Calculated properties

Crystal	Symmetry	Case	Theory	Calculated band gap [eV]
Ca2AgO6I	R3	+3% uniaxial strain parallel to [1-100]	DD-r2SCANH	4.0